orthorhombic Be₃MgO₄ (space group Pmn2₁) | HSE | Young's modulus in HSE06 274 GPa | shear modulus in HSE06 108 GPa | bulk modulus in HSE06 193 GPa | Young's modulus over density 90.0 GPa cm³/g
Cu3MnScHfO6 (space group P6322) | r2SCAN+U (remark: the magnetic order is undecided) | net magnetic moment 0.0 μB per atom